Experiment gives Si0.8Ge0.2 (alloy, amorphous) an optical gap of 1.62 eV (film, hydrogenated (a-Si1-xGex:H), glow discharge). Calculations on the point defect Sn(Ge) (site 2 of 2) in GeSi₄ (Cm) (1 in 6) with r²SCAN yield a calculated widest gap near the Fermi level of 0.655 eV and a calculated gap between filled and empty levels of 0.655 eV.
Calculations on ScGaN2 (R-3m) with GGA-PBEsol yield a calculated widest gap near the Fermi level of 1.380 eV and a calculated gap between filled and empty levels of 1.380 eV.
With GGA-PBEsol, we obtain for PbFCl-type BaFCl a calculated widest gap near the Fermi level of 5.240 eV and a calculated gap between filled and empty levels of 5.240 eV.
With HSE, we obtain for the point defect Fe(Ga) (site 4 of 4) in Ga₄Te₃S (P1) (1 in 16) (remark: doubtful) a calculated widest gap near the Fermi level of 0.824 eV and a calculated gap between filled and empty levels of 0.824 eV.
With r²SCAN, we obtain for Li2NbBiO6 (R3) a calculated widest gap near the Fermi level of 2.095 eV and a calculated gap between filled and empty levels of 1.965 eV.
Calculations on SnGe₃Si₂N₈ (Pm) with HSE06@PBE yield a calculated widest gap near the Fermi level of 3.358 eV and a calculated gap between filled and empty levels of 3.358 eV.
Calculations on TiSnS₄ (P-3m1) (under -0.8% of biaxial strain in the (0001) plane) with HSE yield a calculated widest gap near the Fermi level of 1.026 eV and a calculated gap between filled and empty levels of 1.026 eV.
Calculations on caustic soda (Pbcm) with HSE06@PBE yield a calculated widest gap near the Fermi level of 5.220 eV and a calculated gap between filled and empty levels of 5.220 eV.
With HSE, we obtain for a sheet of Sc4Se3Te3 a calculated widest gap near the Fermi level of 1.462 eV and a calculated gap between filled and empty levels of 1.462 eV.
Calculations on the point defect Hg(Ga) (site 1 of 2) in Sc₃Ga₂AlN₆ (P3m1) (1 in 6) with HSEsol (remark: doubtful: the k-mesh, or the interpolation on it, may be too coarse) yield a calculated widest gap near the Fermi level of 2.796 eV, a net spin moment of the cell of 0.000 μB and a largest spin moment on one atom of 0.000 μB.
Calculations on Ge3N4 (P31c) with HSE06@PBE yield a calculated widest gap near the Fermi level of 3.756 eV and a calculated gap between filled and empty levels of 3.756 eV.
Experimentally, undoped Li2CdSnS4 (orthorhombic, Pmn21) has a band gap of 3.26 eV. With HSE06@PBE, we obtain for Se substituting for S (site 2 of 3) in Li2CdSnS4 (Pmn21) (1 in 16) a calculated widest gap near the Fermi level of 2.750 eV and a calculated gap between filled and empty levels of 2.750 eV.
Calculations on the neutral point defect V(O) (site 4 of 4) in hafnium zirconate (Pc) (24-atom cell) with GGA-PBEsol yield a calculated widest gap near the Fermi level of 2.539 eV and a calculated gap between filled and empty levels of 0.910 eV.
With GGA-PBEsol, we obtain for Se substituting for As (site 2 of 4) in Sr3Ge2As4 (P21/c) (1 in 16) a calculated widest gap near the Fermi level of 0.568 eV and a calculated gap between filled and empty levels of 0.000 eV.
With HSE06@PBE, we obtain for Zn substituting for Ca (site 1 of 2) in Ca2WMoO8 (C2) (1 in 4) a calculated widest gap near the Fermi level of 4.883 eV and a calculated gap between filled and empty levels of 4.883 eV.
Calculations on O substituting for N (site 2 of 4) in Si2GeN4 (P21/m) (1 in 16) with WC yield a calculated widest gap near the Fermi level of 3.051 eV and a calculated gap between filled and empty levels of 0.000 eV.
In the lab, Si3N4 (amorphous) shows a band gap of 5.0 eV (298 K). Calculations on β-trisilicon tetranitride (P6₃/m) with GFN1-xTB (tight binding) yield a calculated widest gap near the Fermi level of 4.869 eV and a calculated gap between filled and empty levels of 4.869 eV.
Calculations on the point defect C(P) (next to 3 Al and 1 Ga) in Ga₃Al₃P₂N₄ (Cm) (1 in 6) with GGA-PBE yield a calculated widest gap near the Fermi level of 2.184 eV and a calculated gap between filled and empty levels of 0.000 eV.
Measurements on WS2 (P63/mmc) find a band gap of 1.3 eV (single crystal, p-type). Calculations on the neutral point defect Liᵢ in tungsten(IV) sulfide (P6₃/mmc) (24-atom cell) with GGA-PBEsol yield a calculated widest gap near the Fermi level of 0.784 eV and a calculated gap between filled and empty levels of 0.000 eV.
With GGA-PBE, we obtain for the neutral point defect Snᵢ in dicesium tin hexaiodide double perovskite (36-atom cell) a calculated widest gap near the Fermi level of 0.779 eV and a calculated gap between filled and empty levels of 0.000 eV.
Calculations on Al substituting for Ge in Ge3Si3N8 (P-6) (1 in 6) with GGA-PBEsol (remark: doubtful: the moment doesn't fit the electron count, so bands are partly filled on this k-mesh) yield a calculated widest gap near the Fermi level of 3.166 eV and a calculated gap between filled and empty levels of 0.000 eV.
Calculations on a neutral Se-on-S antisite in SnZnSSe (R3m) (28-atom cell) with LDA yield a calculated widest gap near the Fermi level of 0.713 eV and a calculated gap between filled and empty levels of 0.713 eV.
With HSE06@PBE, we obtain for the neutral point defect Cd(S) in CdZnS₂ (P-4m2) (32-atom cell) a calculated widest gap near the Fermi level of 1.627 eV and a calculated gap between filled and empty levels of 1.058 eV.
With HSEsol, we obtain for the neutral point defect V(Th) in Th₂CeO₆ (Immm) (36-atom cell) a calculated widest gap near the Fermi level of 2.150 eV, a calculated gap between filled and empty levels of 0.000 eV, a net spin moment of the cell of 4 μB and a largest spin moment on one atom of 0.513 μB.